First-principles data

Compound, System, Theory, Remark, Oxygen-17 quadrupolar coupling C_Q [MHz]
amorphous 1:3:2 indium-gallium-zinc oxide, "O atom (bonded to 1 In, 1 Ga and 2 Zn; 3.69 Å from the defect) at an O vacancy holding one H (charge -1; as H on metal; the missing O was bonded to 1 In, 1 Ga and 2 Zn; nearest metals Ga at 1.5 Å, Zn at 1.9 Å, Zn at 2.6 Å, In at 2.7 Å and Ga at 3.6 Å)", HSE06 on r2SCAN geometries, "such values missed their lab check; a learned potential made the glass; it may ionize in a larger cell; metals trap two of the electrons, and in HSE06 such forms are almost never as stable as charge +1; the sign means little, as η is near 1", 3.33